DFT results

## H-terminated Si₀.₅Ge₀.₅(100)-(2×1), one H per dimer atom, with Cl replacing H at 4.9 nm⁻², recoil ejection of GeCl from the surface, kick along the outward normal to the group GeCl as a whole, which has 2 Ge-Ge and 1 Ge-Si bonds to the surface and whose Ge lies 2.06 Å below the highest atom, 1.22 nm² cell at 0 K
r²SCAN results
mean d_Ge-Ge to the surface prior to the kick: 2.45 Å
initial length of the Ge–Si bond to the surface: 2.47 Å
intragroup Ge-Cl bond length before the kick: 2.17 Å
pre-recoil total Bader charge of the fragment: -0.13 e

## (100)-oriented Ge slab with a 2×1 reconstruction and every dimer atom singly terminated by Cl, recoil ejection of GeCl from the surface, kick 25° from the outward normal at a random open azimuth to the group GeCl as a whole, which has 3 Ge-Ge bonds to the surface and whose Ge lies 2.03 Å below the highest atom, 1.28 nm² cell at 0 K
r²SCAN results
mean d_Ge-Ge to the surface prior to the kick: 2.47 Å
intragroup Ge-Cl bond length before the kick: 2.16 Å
pre-recoil total Bader charge of the fragment: -0.01 e